| Crystal | Space group | Case | Functional | Remark | Formation energy with Fermi level in mid gap [eV] | Most stable charge with Fermi level in mid gap [e] |
|---|---|---|---|---|---|---|
| Ga3AlP4 | P-43m | substitutional gadolinium on the aluminum site (Gd_Al), an ordered alloy, with the pure elements as reservoirs | rev-vdW-DF2 with HSE06 band edges | not converged with the cell's size; the guest's 4f shell is frozen; not checked against measurements | 0.80 | 0.00 |